## alpha-silicon nitride (space group P31c, No. 159), +1.6% biaxial strain in the (10-10) plane
PBE results
electron effective mass: 0.41 mₑ
measured: Si3N4 (amorphous): electron mass = 0.5 m_e (film, approximate value)